{"formula": "Mo(C6H6)2 adsorbed on Cl-terminated Si(100)-(2×1) with one Cl per dimer atom", "case": "molecular adsorption, coverage 0.85 nm⁻²", "xc": "r²SCAN+rVV10", "remark": "not checked against measurements; the gap nearly closes, so it's sensitive to the cell and method", "E_ads (negative for stable adsorption) [eV]": -0.93}
{"formula": "TiCp(NMe2)3 adsorbed on α-cristobalite SiO2(101) with 4.9 single silanols per nm²", "case": "molecular adsorption, coverage 0.61 nm⁻²", "xc": "HSE06-D3//r²SCAN+rVV10", "remark": "the same calculation in r2SCAN+rVV10 missed its lab check", "E_ads (negative for stable adsorption) [eV]": -1.09}
{"formula": "AlCl3 adsorbed on amorphous Al2O3 with 7.2 OH per nm²", "case": "coverage 0.90 per nm², intact", "xc": "HSE06-D3//r²SCAN+rVV10", "remark": "not checked against measurements; one small patch, and a learned potential made the glass; counts from the monomer, though the vapour can be largely dimers; the surface is metastable, as it has a lower form; a bond of the surface opens", "E_ads (negative for stable adsorption) [eV]": -2.86}
{"formula": "atomic Cl adsorbed on fluorinated monoclinic HfO2(001), with 7.6 bridging F per nm²", "case": "coverage of 0.95 nm⁻²", "xc": "ωB97M-V//r²SCAN+rVV10", "remark": "not checked against measurements; one of several forms of this termination; the surface is metastable, as it has a lower form", "E_ads (negative for stable adsorption) [eV]": -0.82, "Ead referenced to 0.5 Cl2 [eV]": 0.43}
{"formula": "CH3C(O)NCH2 adsorbed on the Ru (0001) facet", "xc": "r²SCAN+rVV10//rev-vdW-DF2", "remark": "the same calculation in rev-vdW-DF2 missed its lab check", "adsorption energy (negative values indicate binding) [eV]": -3.27, "formation energy relative to CH4(g), NH3(g), H2O(g) and H2(g) [eV]": 2.31}